DFT results

Task: estimate the HSE06 + Boltzmann transport with a constant mean free path result for PdTe2 (P-3m1) (r2SCAN structure) (remark: the same calculation in r2SCAN missed its lab check; without dispersion, so weakly bound layers or chains may lie too far apart).
Answer: ordinary R_H at 295 K (H ∥ a, low-field limit, negative if electron-like) -4.29 ×10⁻¹⁰ m³/C, R_H (ordinary, B → 0, B ∥ c, T = 295 K, negative if electron-like) -5.67 ×10⁻¹⁰ m³/C and ordinary Hall coefficient R_0 in the weak-field limit at 295 K, averaged over directions (negative for electron-like carriers) -4.75 ×10⁻¹⁰ m³/C

Task: estimate the r2SCAN + Boltzmann transport with a constant relaxation time result for LaNiC2 (Amm2) (r²SCAN geometry, a < b < c setting) (remark: this method missed its lab check on Hall coefficients for a constant mean free path; a component's sign depends on the scattering that is assumed; so anisotropic that a polycrystal's value can lie far from the mean).
Answer: ordinary R_H at 295 K (H ∥ a, low-field limit, negative if electron-like) 5.15 ×10⁻¹⁰ m³/C, ordinary Hall coefficient for B ∥ b and ω_cτ ≪ 1 at 295 K (R_H < 0 for electrons) -0.225 ×10⁻¹⁰ m³/C, R_H (ordinary, B → 0, B ∥ c, T = 295 K, negative if electron-like) -0.681 ×10⁻¹⁰ m³/C and ordinary Hall coefficient R_0 in the weak-field limit at 295 K, averaged over directions (negative for electron-like carriers) 1.41 ×10⁻¹⁰ m³/C

Q: What does r2SCAN with spin–orbit coupling + Boltzmann transport with a constant mean free path give for alpha-LuAlB4 (after r2SCAN structural relaxation, unit cell with c < a < b) (remark: the same calculation in r2SCAN missed its lab check; the mean Hall coefficient's sign depends on the scattering that is assumed; so anisotropic that a polycrystal's value can lie far from the mean)?
A: The ordinary R_H at 295 K (H ∥ a, low-field limit, negative if electron-like) is 5.11 ×10⁻¹⁰ m³/C, the ordinary Hall coefficient for B ∥ b and ω_cτ ≪ 1 at 295 K (R_H < 0 for electrons) is -1.67 ×10⁻¹⁰ m³/C, the R_H (ordinary, B → 0, B ∥ c, T = 295 K, negative if electron-like) is -4.31 ×10⁻¹⁰ m³/C and the ordinary Hall coefficient R_0 in the weak-field limit at 295 K, averaged over directions (negative for electron-like carriers) is -0.291 ×10⁻¹⁰ m³/C.

Q: What does LAK + Boltzmann transport with a constant mean free path give for Lu2ReC2 (Pnma) (structure optimized with r2SCAN, axes chosen so that c > a > b) (remark: the same calculation in r2SCAN missed its lab check)?
A: The ordinary R_H at 295 K (H ∥ a, low-field limit, negative if electron-like) is -1.51 ×10⁻¹⁰ m³/C, the ordinary Hall coefficient for B ∥ b and ω_cτ ≪ 1 at 295 K (R_H < 0 for electrons) is 12.7 ×10⁻¹⁰ m³/C, the R_H (ordinary, B → 0, B ∥ c, T = 295 K, negative if electron-like) is 0.120 ×10⁻¹⁰ m³/C and the ordinary Hall coefficient R_0 in the weak-field limit at 295 K, averaged over directions (negative for electron-like carriers) is 3.78 ×10⁻¹⁰ m³/C.

Q: What does LAK + Boltzmann transport with a constant relaxation time give for skutterudite LaOs4P12 (r2SCAN lattice parameters and atomic positions) (remark: the same calculation in r2SCAN missed its lab check on Hall coefficients for a constant mean free path)?
A: The low-field ordinary Hall constant at 295 K (positive if hole-like) is 15.6 ×10⁻¹⁰ m³/C.

Task: estimate the HSE06 + Boltzmann transport with a constant mean free path result for LaPd2In (P6_3/mmc) (r2SCAN lattice parameters and atomic positions) (remark: the same calculation in r2SCAN missed its lab check).
Answer: ordinary R_H at 295 K (H ∥ a, low-field limit, negative if electron-like) -2.70 ×10⁻¹⁰ m³/C, R_H (ordinary, B → 0, B ∥ c, T = 295 K, negative if electron-like) -1.57 ×10⁻¹⁰ m³/C and ordinary Hall coefficient R_0 in the weak-field limit at 295 K, averaged over directions (negative for electron-like carriers) -2.33 ×10⁻¹⁰ m³/C

Q: What does HSE06 + Boltzmann transport with a constant mean free path give for La2Cu2In (P4/mbm) (r2SCAN structure) (remark: the same calculation in r2SCAN missed its lab check; the mean Hall coefficient's sign depends on the scattering that is assumed)?
A: The ordinary R_H at 295 K (H ∥ a, low-field limit, negative if electron-like) is 0.275 ×10⁻¹⁰ m³/C, the R_H (ordinary, B → 0, B ∥ c, T = 295 K, negative if electron-like) is 5.05 ×10⁻¹⁰ m³/C and the ordinary Hall coefficient R_0 in the weak-field limit at 295 K, averaged over directions (negative for electron-like carriers) is 1.87 ×10⁻¹⁰ m³/C.

Q: What does LAK + Boltzmann transport with a constant relaxation time give for Ca5Ir (Pnma) (after r2SCAN structural relaxation, unit cell with c < a < b) (remark: the same calculation in r2SCAN missed its lab check on Hall coefficients for a constant mean free path)?
A: The ordinary R_H at 295 K (H ∥ a, low-field limit, negative if electron-like) is -13.3 ×10⁻¹⁰ m³/C, the ordinary Hall coefficient for B ∥ b and ω_cτ ≪ 1 at 295 K (R_H < 0 for electrons) is -4.45 ×10⁻¹⁰ m³/C, the R_H (ordinary, B → 0, B ∥ c, T = 295 K, negative if electron-like) is -8.19 ×10⁻¹⁰ m³/C and the ordinary Hall coefficient R_0 in the weak-field limit at 295 K, averaged over directions (negative for electron-like carriers) is -8.64 ×10⁻¹⁰ m³/C.

Task: estimate the r2SCAN with spin–orbit coupling + Boltzmann transport with a constant relaxation time result for L21 Rh2CuSn (r2SCAN lattice parameters and atomic positions) (remark: the same calculation in r2SCAN missed its lab check on Hall coefficients for a constant mean free path).
Answer: low-field ordinary Hall constant at 295 K (positive if hole-like) 3.15 ×10⁻¹⁰ m³/C

Q: What does r2SCAN with spin–orbit coupling + Boltzmann transport with a constant relaxation time give for LaPd (Cmcm) (after r2SCAN structural relaxation, unit cell with a < c < b) (remark: the same calculation in r2SCAN missed its lab check on Hall coefficients for a constant mean free path)?
A: The ordinary R_H at 295 K (H ∥ a, low-field limit, negative if electron-like) is -1.42 ×10⁻¹⁰ m³/C, the ordinary Hall coefficient for B ∥ b and ω_cτ ≪ 1 at 295 K (R_H < 0 for electrons) is 0.505 ×10⁻¹⁰ m³/C, the R_H (ordinary, B → 0, B ∥ c, T = 295 K, negative if electron-like) is -0.542 ×10⁻¹⁰ m³/C and the ordinary Hall coefficient R_0 in the weak-field limit at 295 K, averaged over directions (negative for electron-like carriers) is -0.484 ×10⁻¹⁰ m³/C.

Q: What does HSE06 + Boltzmann transport with a constant mean free path give for HfPtAl (P-62c) (r2SCAN structure) (remark: the same calculation in r2SCAN missed its lab check; so anisotropic that a polycrystal's value can lie far from the mean)?
A: The ordinary R_H at 295 K (H ∥ a, low-field limit, negative if electron-like) is 3.47 ×10⁻¹⁰ m³/C, the R_H (ordinary, B → 0, B ∥ c, T = 295 K, negative if electron-like) is 21.8 ×10⁻¹⁰ m³/C and the ordinary Hall coefficient R_0 in the weak-field limit at 295 K, averaged over directions (negative for electron-like carriers) is 9.60 ×10⁻¹⁰ m³/C.

Q: What does HSE06 + Boltzmann transport with a constant mean free path give for Pb2P3O10 (Cm) (after r2SCAN structural relaxation, unit cell with c < a < b) (remark: the same calculation in r2SCAN missed its lab check; a component's sign depends on the scattering that is assumed; so anisotropic that a polycrystal's value can lie far from the mean)?
A: The ordinary Hall coefficient R_0 in the weak-field limit at 295 K, averaged over directions (negative for electron-like carriers) is 2.66 ×10⁻¹⁰ m³/C.